* V2W, slab cut parallel to the (10-10) plane, about 11 Å thick ({211} on the underlying cubic axes), with Cr for the outermost V: MS-PBEl calculated band gap E_g 0.00 eV